Calculated properties

HfSBr (R3m, #160) was studied in r²SCAN+rVV10, for the best-conducting or the mean polarisation, where its photon energy at which transitions between bands give an ε2 of 1 for the best-conducting or the mean polarisation equals 1.72 eV and its energy of the lowest plasmon for the best-conducting or the mean polarisation equals 0.69 eV.
Within HSE06, on the structure from r²SCAN+U, CuNiMnO4 (P4322) is found to have an electronic permittivity of 6.36.